crystal	case	method	remark	result
amorphous In-Ga-Zn-O (In:Ga:Zn = 5:1:6)	O atom (bonded to 1 In and 2 Zn; 3.20 Å from the defect) at interstitial H (charge -1; as a hydroxyl; nearest metals Zn at 2.4 Å, Ga at 2.5 Å, Zn at 2.6 Å, In at 2.8 Å and In at 3.0 Å)	LAK on r2SCAN geometries	such values missed their lab check; a learned potential made the glass; it may ionize in a larger cell; metals trap two of the electrons, and in HSE06 such forms are almost never as stable as charge +1	¹⁷O quadrupole coupling constant (C_Q) 4.00 MHz
amorphous InGaZnO4 quenched at 270 K/ps	O atom (bonded to 1 In and 2 Ga at 1.84 to 2.06 Å), quenched, defect-free, sample ID 2	HSE06 on r2SCAN geometries	such values missed their lab check; a learned potential made the glass	¹⁷O quadrupole coupling constant (C_Q) 5.79 MHz
amorphous In-Zn oxide (In:Zn = 1:3)	O atom (bonded to 1 In and 3 Zn; 2.87 Å from the defect) at interstitial H (charge -1; as H on metal; nearest metals Zn at 1.6 Å, Zn at 1.8 Å, Zn at 1.8 Å, Zn at 2.5 Å and Zn at 3.3 Å)	HSE06 on r2SCAN geometries	such values missed their lab check; a learned potential made the glass; usually not the lowest form at this charge	¹⁷O quadrupole coupling constant (C_Q) 3.35 MHz
amorphous In-Ga oxide (In:Ga = 1:5)	O atom (bonded to 3 Ga at 1.84 to 1.98 Å) (the highest in coupling of 4 such), defect-free, quenched sample 1	LAK on r2SCAN geometries	such values missed their lab check; a learned potential made the glass	¹⁷O quadrupole coupling constant (C_Q) 5.94 MHz
amorphous In-Ga-Zn-O (In:Ga:Zn = 2:1:3)	O atom (bonded to 3 In and 1 Zn; 3.16 Å from the defect) at an O vacancy holding one H (charge +1; as H on metal; the missing O was bonded to 1 In and 2 Zn; nearest metals Zn at 2.0 Å, Zn at 2.2 Å, In at 2.5 Å, Zn at 3.0 Å and In at 3.1 Å)	HSE06 on r2SCAN geometries	such values missed their lab check; a learned potential made the glass	¹⁷O quadrupole coupling constant (C_Q) 4.72 MHz
amorphous In-Ga-Zn-O (In:Ga:Zn = 1:3:2)	O atom (bonded to 2 Ga and 1 Zn; 3.05 Å from the defect) at interstitial H (charge -1; as H on metal; nearest metals Zn at 1.7 Å, Zn at 1.7 Å, Ga at 2.8 Å, Ga at 3.0 Å and Ga at 3.4 Å)	LAK on r2SCAN geometries	such values missed their lab check; a learned potential made the glass; usually not the lowest form at this charge	¹⁷O quadrupole coupling constant (C_Q) -4.73 MHz
amorphous In-Ga-Zn-O (In:Ga:Zn = 2:1:1)	O atom (bonded to 2 In, 1 Ga and 1 Zn; 2.96 Å from the defect) at interstitial H (charge +1; as a hydroxyl; nearest metals In at 2.6 Å, Ga at 2.6 Å, In at 2.7 Å, Ga at 2.8 Å and In at 2.8 Å)	LAK on r2SCAN geometries	such values missed their lab check; a learned potential made the glass	¹⁷O quadrupole coupling constant (C_Q) 2.37 MHz
amorphous In-Ga-Zn-O (In:Ga:Zn = 4:1:1)	O atom (bonded to 3 In; 3.02 Å from the defect) at an O vacancy holding one H (charge +1; as H on metal; the missing O was bonded to 3 In and 1 Zn; nearest metals Zn at 1.9 Å, In at 2.1 Å, In at 2.2 Å, In at 2.4 Å and In at 3.6 Å)	LAK on r2SCAN geometries	such values missed their lab check; a learned potential made the glass	¹⁷O quadrupole coupling constant (C_Q) 1.85 MHz
amorphous In-Ga-Zn oxide (In:Ga:Zn = 10:1:1)	O atom (bonded to 3 In; 3.16 Å from the defect) at interstitial H (charge -1; as H on metal; nearest metals In at 1.9 Å, In at 2.2 Å, In at 2.5 Å, In at 3.4 Å and In at 3.6 Å)	HSE06 on r2SCAN geometries	such values missed their lab check; a learned potential made the glass; usually not the lowest form at this charge; includes a lasting rearrangement of the glass	¹⁷O quadrupole coupling constant (C_Q) 4.88 MHz
amorphous In-Ga-Zn-O (In:Ga:Zn = 3:2:1)	O atom (bonded to 1 In and 2 Ga; 2.68 Å from the defect) at an O vacancy (charge 0; the missing O was bonded to 3 In and 1 Ga; nearest metals In at 1.4 Å, Ga at 2.1 Å, In at 2.3 Å, In at 2.6 Å and Zn at 3.3 Å)	r²SCAN	such values missed their lab check; a learned potential made the glass; it may ionize in a larger cell; the sign means little, as η is near 1	¹⁷O quadrupole coupling constant (C_Q) -5.13 MHz; η (EFG) 0.97
amorphous In-Ga-Zn-O (In:Ga:Zn = 2:2:1)	O atom (bonded to 2 In and 1 Ga at 1.84 to 2.23 Å), quenched, defect-free, sample ID 8	LAK on r2SCAN geometries	such values missed their lab check; a learned potential made the glass	¹⁷O quadrupole coupling constant (C_Q) 2.85 MHz
In-Zn-O in the amorphous phase (In:Zn at. ratio 1:1)	O atom (bonded to 3 In and 1 Zn; 3.07 Å from the defect) at an O vacancy holding one H (charge +1; as H on metal; the missing O was bonded to 2 In and 1 Zn; nearest metals Zn at 1.9 Å, In at 1.9 Å, In at 2.1 Å, Zn at 3.4 Å and Zn at 3.5 Å)	LAK on r2SCAN geometries	such values missed their lab check; a learned potential made the glass; the sign means little, as η is near 1	¹⁷O quadrupole coupling constant (C_Q) -1.60 MHz